bridgmanite (MgSiO3) in Pnma, #62, bismuth dopant on a magnesium site (Bi_Mg), substituted fraction x = 1/8 | DFT-HSE06 | energy of substitution 10.06 eV
orthorhombic Sr2Au4Ga3Al in C222, #21, palladium dopant on a gold site (Pd_Au) (site 3 of 3), substituted fraction x = 1/12 | DFT-r2SCAN | energy of substitution -0.16 eV
trigonal TiMo3S5Se3 in P3m1, #156, phosphorus dopant on a selenium site (P_Se) (site 3 of 3), substituted fraction x = 1/9 | MS-B86bl (remark: doubtful: it includes the strain energy of another functional's geometry) | energy of substitution 1.38 eV
Nb2W2S7Te in P3m1, Sc substituting for W (site 2 of 2), 1 in 6 | PET-MAD-S 1.6 (machine-learned potential) (remark: doubtful: it includes the strain energy of another functional's geometry) | energy of substitution -1.26 eV
monoclinic Al2AsSb in C2/m, #12, selenium dopant on an antimony site (Se_Sb), substituted fraction x = 1/18 | DFT (LDA) (remark: doubtful: it includes the strain energy of another functional's geometry) | energy of substitution -1.31 eV
tetragonal Ag5ZnIn in P4/mmm, #123, magnesium dopant on an indium site (Mg_In), substituted fraction x = 1/4 | WC (remark: doubtful: it includes the strain energy of another functional's geometry) | energy of substitution -0.50 eV
2H-GaP, copper dopant on a gallium site (Cu_Ga), substituted fraction x = 1/18 | DFT-r2SCAN (remark: doubtful) | energy of substitution 2.02 eV
MgSc2In in Cmcm, Pb substituting for In, 1 in 12 | DFT-HSE06 | energy of substitution 0.09 eV
tetragonal La2Pd4InSi3 in P-4m2, #115, platinum dopant on a palladium site (Pt_Pd) (site 3 of 3), substituted fraction x = 1/16 | DFT-r2SCAN | energy of substitution -0.62 eV
TlCuS in P4/nmm, Zn substituting for Cu, 1 in 8 | optB88-vdW (remark: doubtful: it includes the strain energy of another functional's geometry) | energy of substitution -0.05 eV
cubic HgF2 in Fm-3m, #225, zinc dopant on a mercury site (Zn_Hg), substituted fraction x = 1/16 | r2SCAN+D3(BJ)-ATM | energy of substitution -2.40 eV
Au4InBiSb2 in I4/mmm, As substituting for Bi, 1 in 4 | GAM (remark: doubtful: it includes the strain energy of another functional's geometry) | energy of substitution 0.45 eV
BaP10 in Cmc21, Pb substituting for P (site 6 of 8), 1 in 60 | DFT-PBEsol | energy of substitution 1.41 eV
tetragonal RhCo8S8 in I4/mmm, #139, zinc dopant on a cobalt site (Zn_Co), substituted fraction x = 1/16 | DFT-r2SCAN | energy of substitution 0.79 eV
hexagonal IrGa2 in P-62m, #189, indium dopant on a gallium site (In_Ga) (12-fold site), substituted fraction x = 1/18 | vdW-DF-cx (remark: doubtful: it includes the strain energy of another functional's geometry) | energy of substitution 0.93 eV
tetragonal Ba2AgZn4Al3 in P-4m2, #115, cadmium dopant on a silver site (Cd_Ag), substituted fraction x = 1/4 | DFT-r2SCAN | energy of substitution -0.05 eV
L12 CrPt3 in Pm-3m, #221, antimony dopant on a chromium site (Sb_Cr), substituted fraction x = 1/8 | SevenNet-0 (machine-learned potential) | energy of substitution 0.26 eV
Sn3O4 in P21/c, Tl substituting for Sn (3-fold site), 1 in 12 | BEEF-vdW (remark: doubtful: it includes the strain energy of another functional's geometry) | energy of substitution 2.23 eV
rhombohedral Hg2Zn2SeTe3 in R3m, #160, phosphorus dopant on a selenium site (P_Se), substituted fraction x = 1/4 | DFT-HSE06 | energy of substitution 1.73 eV
orthorhombic CaIr2Sn2 in Cmme, #67, strontium dopant on a calcium site (Sr_Ca), substituted fraction x = 1/6 | r2SCAN+SOC (remark: doubtful: it includes the strain energy of another functional's geometry) | energy of substitution -0.09 eV
tetragonal Mg2SnSiAs4 in I-4, #82, calcium dopant on a magnesium site (Ca_Mg) (site 2 of 2), substituted fraction x = 1/10 | DFT-PBEsol | energy of substitution -0.53 eV
baddeleyite-type TiO2, iron dopant on a titanium site (Fe_Ti), substituted fraction x = 1/16 | DFT-r2SCAN | energy of substitution 6.58 eV
triclinic AuAs2F12 in P-1, #2, oxygen dopant on a fluorine site (O_F) (site 5 of 6), substituted fraction x = 1/24 | r2SCAN+D4 (remark: doubtful: it includes the strain energy of another functional's geometry) | energy of substitution 1.71 eV
α-cristobalite GeO2 in P41212, Pb substituting for Ge, 1 in 8 | MACE-MPA-0 (machine-learned potential) | energy of substitution 3.33 eV
trigonal Mg3Cd3S2Se4 in P3m1, #156, antimony dopant on a cadmium site (Sb_Cd) (next to 3 S and 1 Se), substituted fraction x = 1/12 | DFT-HSE06 (remark: doubtful: it includes the strain energy of another functional's geometry) | energy of substitution 2.90 eV
monoclinic Sb2AsS2 in C2/m, #12, palladium dopant on a sulfur site (Pd_S) (3-fold site), substituted fraction x = 1/12 | rVV10 | energy of substitution 1.00 eV
orthorhombic Ni13Al3 in Amm2, #38, silicon dopant on an aluminum site (Si_Al) (next to 2 Al and 10 Ni), substituted fraction x = 1/6 | MACE-MPA-0 (machine-learned potential) | energy of substitution -0.05 eV
Pb5CdSe3Te3 in P3m1, S substituting for Te (site 3 of 3), 1 in 12 | optB88-vdW (remark: doubtful: it includes the strain energy of another functional's geometry) | energy of substitution -0.44 eV
RbSb2Se4 in P-1, As substituting for Se (site 3 of 4), 1 in 24 | r2SCAN+D3(BJ)-ATM | energy of substitution 1.72 eV
tetragonal TiPtNiZn in I-4m2, #119, hafnium dopant on a titanium site (Hf_Ti), substituted fraction x = 1/8 | MACE-MPA-0 (machine-learned potential) | energy of substitution -0.12 eV
orthorhombic Ta2Ge in Pnma, #62, silicon dopant on a germanium site (Si_Ge), substituted fraction x = 1/8 | DFT-r2SCAN | energy of substitution -0.61 eV
rhombohedral BaAu6Si8 in R-3, #148, germanium dopant on a silicon site (Ge_Si) (6-fold site), substituted fraction x = 1/16 | PET-MAD-S 1.6 (machine-learned potential) | energy of substitution 0.18 eV